crystal  space group  theory  remark  HfO2–ZrO2 mixing energy (Pca21 endmembers as reference) [meV atom⁻¹]
ZrHfO4  Pc, no. 7  GGA-PBE  doubtful: it includes the strain energy of another functional's geometry  -0.140